Computed values

[r2SCAN ΔSCF on r2SCAN+rVV10 geometries] clean (010) face of orthorhombic NiSi (Pnma, shortest axis b), surface Ni atom (bonded to 4 Si, and to O of the adsorbate; 0.1 Å above the adsorbate-free surface's top heavy atom) beside intact adsorbed Si(OEt)4, adsorbed at an areal density of 0.44/nm² (remark: its lab check passed, but had no case like this; the thin slab distorts; the surface is metastable, as it has a lower form; its calibration, in a metal, may not carry over): Ni 2p3/2 core-level binding energy relative to EF (calibrated against one experimental peak) = 852.90 eV